First-principles data

With HSE, we obtain for Ta on Ga's site in wurtzite GaN (P63mc) (charge +1, spin 1/2, about Cs symmetry, nucleus: Ga with 4 N at 1.92 to 1.96 Å, 3.27 Å from the atom with the most spin, mean of 2 alike) (remark: the isotropic part lacks core polarization) a ⁶⁹Ga principal hyperfine coupling constant (smallest in magnitude) of 127 MHz, a ⁶⁹Ga A-tensor eigenvalue of intermediate magnitude of 127 MHz and a gallium-69 hyperfine parameter along the principal axis of strongest coupling of 142 MHz.
With HSE, we obtain for the V_{As}–Sn_{Ga} pair in AsGa (charge +1, spin 1/2, about Cs symmetry, nucleus: Ga with 4 As at 2.45 to 2.47 Å, 4.15 Å from the atom with the most spin) (remark: this charge is never the stable one; the isotropic part lacks core polarization) a ⁶⁹Ga principal hyperfine coupling constant (smallest in magnitude) of 129 MHz, a ⁶⁹Ga A-tensor eigenvalue of intermediate magnitude of 131 MHz and a gallium-69 hyperfine parameter along the principal axis of strongest coupling of 147 MHz.